Calculated properties

r2SCAN meta-GGA predicts that a Ga atom (bonded to 5 O; 3.30 Å from the defect) at interstitial H (charge +1; as a hydroxyl; nearest metals In at 2.5 Å, Ga at 2.7 Å, In at 2.7 Å, In at 2.8 Å and In at 3.1 Å) in amorphous In-Ga-Zn-O (In:Ga:Zn = 2:1:1) (remark: not checked against measurements; a learned potential made the glass; without the cell's charged background, about 0.2 eV higher per unit of positive charge; with the core hole its sign may differ) has an initial-state Ga 1s binding-energy shift (relative to its element's mean in the defect-free film) of 0.18 eV and an initial-state Ga 1s binding-energy shift (relative to the same atom without the defect) of 0.08 eV.